Simulation summary

- amorphous Al2O3 surface at a coverage of 7.2 OH per nm², surface Al atom (bonded to 3 O, and to S of the adsorbate; 1.7 Å below the adsorbate-free surface's top heavy atom) beside reacted atomic S (turned into HOS (with OH from the slab, on Al)), adsorbed at an areal density of 0.90/nm²: PBEsol ΔSCF on r2SCAN+rVV10 geometries (remark: its lab check passed, but had no case like this; one small patch, and a learned potential made the glass; the surface is metastable, as it has a lower form; other products may be lower) binding energy offset of the aluminum 2p3/2 photoemission peak from the substrate's own peak 0.47 eV
- Si–Si bond rupture in aqueous medium with NH3 as the etching species (silicon represented by the cluster SiH2(SiH3)–SiH3), explicit solvation by 3 extra waters, 1 molar etchant, direct channel, not via an adduct: ωB97M-V/SMD//B3LYP-D4 (remark: this method missed its lab check; the change with temperature is unreliable) maximum Gibbs energy rise from the reactants or any minimum to a later transition state at 80 °C 160.5 kJ/mol, log₁₀(k_TST/s⁻¹) per bond (80 °C, [etchant] = 1 M) -10.9
- gaseous CuCl(PF3), name: chloro(trifluorophosphine)copper: ωB97X-D3(BJ) charge on the Cu atom from Hirshfeld population analysis (HPA) 0.30 e, charge on the Cl atom from Hirshfeld population analysis (HPA) -0.43 e, PF3 Hirshfeld charge 0.13 e
- hydroxylated rutile SnO2(110) with 4.7 terminal OH and 4.7 bridging OH per nm², reaction O-Sn(NMe2)3* + H2O → O-Sn(NMe2)2(OH)* + HNMe2 (co-reactant's ligand exchange; following O-H* + Sn(NMe2)4 → O-Sn(NMe2)3* + HNMe2; the grafted Sn is bonded to one O and one OH of the surface), periodic surface cell, 1.29 nm²: transition-state theory on rev-vdW-DF2//r2SCAN+rVV10 (remark: r2SCAN+rVV10 missed its lab check on barriers; a barrierless path may exist; a lower path may exist; sensitive to the slab's thickness) log10 of the surface reaction rate constant in s⁻¹, starting from the adsorbed state, at 300 °C 5.7, log10 of the surface reaction rate constant in s⁻¹, starting from the adsorbed state, at 400 °C 6.8
- interstitial O in amorphous In-Zn oxide (In:Zn = 1:2), at a site where it rests at charge 0 as a peroxide ion, with O bonded to In at 2.18 Å, In at 2.23 Å, In at 2.32 Å, and O bonded to Zn at 2.02 Å, Zn at 2.05 Å, Zn at 2.27 Å: r2SCAN meta-GGA (remark: a learned potential made the glass; not checked against measurements, and a related check on crystals missed; a single hole may be bound too weakly; one site in one model; includes a lasting rearrangement of the glass; a lower form of another sort isn't counted) effective electron–electron correlation energy U -0.51 eV
- reactant complex of the gas-phase oxidative addition MoCp(CO)(NO) + HCl → MoHCpCl(CO)(NO), calculated as a singlet: PW6B95-D3(BJ)//ωB97X-D3(BJ) (ωB97X-V for some structures) (remark: not checked against measurements) relative enthalpy at 298 K (vs. separated reactants) -68.4 kJ/mol
- pristine surface of amorphous InGaZnO4, N atom (bonded to 2 C and Sn) of intact adsorbed Sn(NMe2)4, adsorbed at an areal density of 0.86/nm²: HSE06 ΔSCF on r2SCAN+rVV10 geometries (remark: its lab check passed, but had no case like this; one small patch, and a learned potential made the glass) N 1s XPS binding energy referred to the vacuum level of the surface before adsorption and calibrated to a single measured peak 403.73 eV
- trigonal yttrium oxyfluoride, substitutional gadolinium impurity at the yttrium site (Gd_Y): DD-RSH-CAM (remark: this charge state isn't settled) shortest Gd–O bond length, q = +3 2.22 angstrom, gadolinium displacement from the lattice site in the +3 charge state 0.23 angstrom, shortest Gd–O bond length, q = +2 2.23 angstrom, gadolinium displacement from the lattice site in the +2 charge state 0.19 angstrom, shortest Gd–O bond length, q = 0 2.31 angstrom, gadolinium displacement from the lattice site in the 0 charge state 0.02 angstrom
- SiMe4 adsorbed on fluorinated monoclinic HfO2(001), with 7.6 bridging F per nm², molecularly adsorbed at 0.95 per nm²: ωB97M-V//r2SCAN+rVV10 (remark: not checked against measurements; one of several forms of this termination; the surface is metastable, as it has a lower form) Ead (negative values indicate attraction to the surface) -0.66 eV
- SiICH2CHCH2 adsorbed on Si-terminated MnP-type RhSi(011) (axes b < a < c): rev-vdW-DF2 adsorbate net charge from Bader charge analysis -0.70 e, adsorbate-induced work function change, one adsorbate per 1.58 nm² -0.30 eV, largest harmonic frequency of the adsorbed species 2973 cm⁻¹
- In2O3 with an amorphous structure, In atom (bonded to 5 O at 2.06 to 2.20 Å), pristine structure from quench run 3: r2SCAN with semicore states (remark: such values missed their lab check, which had only other elements; a learned potential made the glass; the sign means little, as η is near 1) ¹¹⁵In C_Q 163 MHz
- amorphous In-Ga-Zn oxide (In:Ga:Zn = 2:1:1), O atom (bonded to 2 In and 1 Ga at 1.87 to 2.14 Å), defect-free, quenched sample 7: r2SCAN with semicore states (remark: such values missed their lab check; a learned potential made the glass) ¹⁷O quadrupolar coupling constant C_Q 5.92 MHz
- loss of one H atom from adsorbed SiH2Cl to the surface, forming SiHCl* and H*, on Si-terminated TaSi2(10-12): harmonic transition-state theory on RPBE//rev-vdW-DF2 (remark: further bonds break past the saddle) log10 kf(200 °C) in s⁻¹ 13.0, log10 kf(300 °C) in s⁻¹ 13.1, log10 kf(400 °C) in s⁻¹ 13.1, log10 kb (s⁻¹ per site, unit coverages) at 300 °C 10.5
- a (110) superlattice of perovskite SrTiO3 and BaTiO3, 1 and 3 cation planes in turn, stress-free, space group Pm, pseudocubic axes a ≤ b: DFT-LDA (remark: not checked against measurements) a-axis lattice constant 3.927 angstrom, lattice parameter b 3.927 angstrom, c lattice parameter 3.918 angstrom, Vf.u. 60.44 Å^3, average bond angle at anions shared by neighboring octahedra 174.9 degrees, largest cell-angle deviation Δθ_max from 90° 0.1 degrees
- tungstenite (tungsten disulfide) in P6_3/mmc, chlorine–nitrogen complex (Cl_S–N_S), 2H polytype, at the measured lattice, charge 0, C3v symmetry, local vibrational mode: the 3rd highest of 3, mostly of atoms other than the defect's N, in a phonon gap: HSE06 hybrid DFT (remark: its lab check passed, but had no case like this) harmonic vibrational frequency 203 cm⁻¹
- bare W(110), (cyclopentadienyl)tris(dimethylamido)hafnium adsorbed on a full inhibitor layer of acetylacetone (enol) (bound by Hacac → C5H7O2* + ½ H2; 2.7 per nm²), less one molecule per cell,, 1.48 nm² cell: rev-vdW-DF2//r2SCAN+rVV10 (remark: not checked against measurements) non-dissociative adsorption energy (negative if bound) -1.84 eV
- amorphous SiOCN with 11 at.% H (Si40O40N18C10H14 model), reaction Si-N + HF → Si-F + H-N of one molecule with one Si-N bond, at one 1.73 Å bond picked for a low transition state, with the attacked Si bonded to 3 O and 1 N, and the leaving N to 1 H and 2 Si at angles of 116° and 116° to the bond, before the molecule comes: r2SCAN+rVV10 (remark: the glass is a bond-switching model) attacked-Si Bader charge 3.23 e, net atomic charge of the leaving N from Bader analysis -2.00 e
- 3C-SiC in F-43m, vacancy on Si's site, charge +2, no free-carrier scattering, 1e20 defects/cm³: HSE06 (partly with r2SCAN force constants) + T-matrix and Boltzmann transport (remark: the same calculation in r2SCAN missed its lab check on dopants that give free carriers; the defect's scattering is probably a little low; may not be converged in the phonon mesh; the change in the bonds probably reaches beyond the atoms calculated; rough, as its electronic state depends on the k-points; a lower structure may have been missed; this charge state may not be the stable one) LTC at room temperature with a 20 nm boundary MFP 26.9 W/mK, LTC at room temperature with a 100 nm boundary MFP 51.7 W/mK, LTC at room temperature with a 1000 nm boundary MFP 82.1 W/mK
- an adlayer of N(CH3)2 on Si-terminated tetragonal WSi2(112), 1.24 nm² cell: optB88-vdW//rev-vdW-DF2 (remark: not checked against measurements; the surface itself rearranges; a forced packing, past saturation) ΔEf per adsorbate at θ = 7.2 nm⁻² (ref. CH4(g), NH3(g), H2(g)) 1.79 eV
- isolated Ru⁰–Cs⁰ atom pair, lowest-energy electronic solution found, head-on encounter, energy as ECM: scalar-relativistic r2SCAN (remark: not checked against measurements) closest-approach distance at 1000 eV 0.718 angstrom, closest-approach distance at 3000 eV 0.518 angstrom
- (20-23)[1-210] symmetric tilt GB in hcp Ti: r2SCAN + Landauer transport (remark: this method missed its lab check) AR 1.84 fΩ m², electron reflection coefficient R (mean) 53.9 %, Landauer conductance per unit area 0.2931 ×10¹⁵ S/m²
- atomic Cl adsorbed on hydroxylated wurtzite ZnO(10-10), with 3.0 terminal OH, 3.0 bridging OH and 3.0 H2O per nm², areal density of adsorbates: 0.75 nm⁻²: ωB97M-V//r2SCAN+rVV10 (remark: not checked against measurements) Ead (negative values indicate attraction to the surface) -0.73 eV, adsorption energy with respect to 1/2 Cl2(g) 0.52 eV
- gas-phase reaction Hf(N(CH3)2)3Cp → HfH(N(CH3)2)2Cp + CH3NCH2: optB88-vdW//PBE0-D3(BJ) (remark: the same calculation in ωB97M-V missed its lab check on main-group barriers) single-step activation enthalpy at 298 K 179.8 kJ/mol
- Si-terminated HfSi(210) (lattice constants b < c < a) with adsorbed CH: r2SCAN+rVV10//rev-vdW-DF2 (remark: the same calculation in rev-vdW-DF2 missed its lab check) formation energy ΔEf with respect to gaseous CH4 and H2 1.15 eV
- clean ruthenium (0001) surface, reaction Hf(NO3)4 → HfN4O12* (with its ring open) at a full inhibitor layer of (dimethylamino)trimethylsilane (bound by SiMe3(NMe2) → SiC5H14N* + ½ H2; 1.9 per nm²), supercell area 1.57 nm², p_gas = 10 Pa: transition-state theory on optB88-vdW//r2SCAN+rVV10 (remark: not checked against measurements; from a constrained structure, not a true saddle; other bonds change too; the adsorbed precursor is ionized, so this holds only at about one per cell; the inhibitors move aside, over an unknown barrier; the rate leaves out the wait in a deeper state, so may be far too fast; the top may be a constrained point on the way into the layer; with estimated vibrations) log10 of the site-normalized net reaction rate in s⁻¹ at 150 °C, with competing channels neglected 4.1, log10 of the site-normalized net reaction rate in s⁻¹ at 250 °C, with competing channels neglected 4.0, log10 of the site-normalized net reaction rate in s⁻¹ at 350 °C, with competing channels neglected 4.0
- (101) face of alpha-cristobalite SiO2 carrying 4.9 hydroxyls per square nanometre as single silanols, Cl atom (in Cl3MoO; bonded to Mo; one of 3 alike) of the adsorbed product of the step O-H* + MoOCl4 → O-MoOCl3* + HCl, adsorbed at an areal density of 0.61/nm²: HSE06 ΔSCF on r2SCAN+rVV10 geometries (remark: its lab check passed, but had no case like this; the product may have lower forms; less sure, as electrons probably drifted into a level that the hole pulls down) Cl 2p3/2 XPS binding energy referred to the vacuum level of the surface before adsorption and calibrated to a single measured peak 205.37 eV
- initially bare anatase TiO2(101), after replacing 0.9 O per nm² by 2 Cl each, reaction O(surface) + 2 HCl(g) → 2 Cl(surface) + H2O(g), 1.16 nm² cell: rev-vdW-DF2//r2SCAN+rVV10 (remark: not checked against measurements) cumulative average reaction energy up to this coverage, starting from zero -0.85 eV
- NiSi(010) (Pnma, b < a and b < c) with 10.6 Br atoms per nm² adsorbed on the clean surface, reaction 1/2 Br2(g) → Br(surface), 1.13 nm^2 surface supercell: r2SCAN+rVV10 (remark: not checked against measurements; a rebuilt layer, which a real surface needn't reach; the starting surface has a lower form) cumulative average reaction energy up to this coverage, starting from zero -1.64 eV, mean energy of reaction for raising the coverage from 7.1 per nm² to this value -1.12 eV
- clean β-Si3N4(0001) surface, etch step *Si + *NH2 + HF(g) → *Si-F + NH3(g) (HF turning NH2 into NH3; once the site has reacted with 2 HF), supercell cross-section 1.50 nm²: HSE06-D3(BJ)//r2SCAN+rVV10 (remark: not checked against measurements; other bonds change too; the surface is metastable, as it has a lower form) reaction energy ΔEr (free reactants → free products) -0.23 eV
- CH3C(C)CCH3 on CsCl-type RuSi(110) terminated by both Ru and Si: RPBE//rev-vdW-DF2 (remark: the same calculation in rev-vdW-DF2 missed its lab check) formation energy ΔEf with respect to gaseous CH4 and H2 6.45 eV
- gas-phase reaction HfF(OH)3 → Hf(OH)3 + F: a collision-limit estimate on CCSD(T)//PBE0-D3(BJ) (remark: not checked against measurements) common logarithm of an upper bound on the high-pressure-limit rate constant in s⁻¹ at 200 °C -57.3, common logarithm of an upper bound on the high-pressure-limit rate constant in s⁻¹ at 300 °C -44.5, common logarithm of an upper bound on the high-pressure-limit rate constant in s⁻¹ at 400 °C -35.5
- polar Pca2₁ phase of HfO2 with 12.5 cat.% Dy and compensating vacancies on 3.12% of O sites, zero stress, single Hf28Dy4O62 SQS, homogeneous polarization switching via Pbcm, O ions crossing the cation planes: HSE06 on r2SCAN+rVV10 geometries (remark: 4f levels left out) computed energy band gap (at the transition state) 4.88 eV